Simulation summary

optB88-vdW//r²SCAN+rVV10 gives MoO2Cl2 adsorbed on a full inhibitor layer of aniline (bound by aniline + OH* → C6H6N* + H2O; 4.3 per nm²), less one molecule per cell, on amorphous InGaZnO4 with 6.9 OH per nm² (1.16 nm² cell) (remark: not checked against measurements; one patch of a glass that a learned potential made; the slab has a lower form) an energy change on adsorption of the intact molecule (negative if bound) of -1.09 eV.
r²SCAN+rVV10 gives bis(N,N'-diisopropylacetamidinato)manganese adsorbed on α-cristobalite SiO2(101) with 4.9 single silanols per nm² (coverage 0.61 per nm², reacted: MnC16H36N4 (with H2 from the surface, on O), 2 Mn-N bonds opened) (remark: this method missed its lab check; other products may be lower) an energy change on reactive adsorption of the gas-phase molecule (negative if exothermic) of -3.39 eV.
HSE06 ΔSCF on r²SCAN+rVV10 geometries gives an F atom (in C4F6, which has no bond to the surface; bonded to C; F-C 1.35 Å; one of 4 alike) of reacted octafluorocyclobutane (split into C4F6 (with no bond to the surface) and 2 × F (on Si)) on bare (100)-oriented silicon surface with asymmetric dimers in a primitive (2×2) pattern (θ = 0.85 nm⁻²) (remark: its lab check passed, but had no case like this; other products may be lower) a F 1s core-level binding energy (CLBE, from the surface's pre-adsorption vacuum level, aligned to one measured peak) of 693.13 eV.
HISS predicts that interstitial Mo in monoclinic HfO2 in P21/c (net spin 1 μB at charge -3 and 0 μB at charge -4) (remark: one charge is never the lowest (negative U); the host also self-traps holes; such values missed their lab check) has a vertical luminescence energy for valence-band hole capture, initial defect charge -4 of 5.34 eV.
PBEsol ΔSCF on r²SCAN+rVV10 geometries gives an O atom (bonded to 2 O, and to Ru of the surface) of intact adsorbed O3 on Ru(0001) with one fcc-bound H atom per top-layer Ru atom (θ = 0.99 nm⁻²) (remark: not checked against measurements; at best metastable, as a reacted form is lower; a bond of the surface opens) a core-level O 1s binding-energy shift (relative to O bonded to 2 O in gaseous O3, after adding the adsorbate-free surface's work function) of -8.93 eV.